VOCl, 2D slab, +4.8% biaxial strain in its plane by HSE06 hybrid DFT -> net magnetic moment 0.67 μB/atom
Fe-Pt-Al compound Fe2PtAl3 (space group P4/mmm), +2% uniaxial strain along [100], other dimensions held by SOGGA -> net magnetic moment 0.10 μB/atom
chromium tin carbide Cr2SnC (space group R3m) by DFT-LDA -> net magnetic moment 0.44 μB/atom
SnV2S5Te (space group P3m1), on the lattice of SnMo2S5Te by rMS-RPBEl -> net magnetic moment 0.22 μB/atom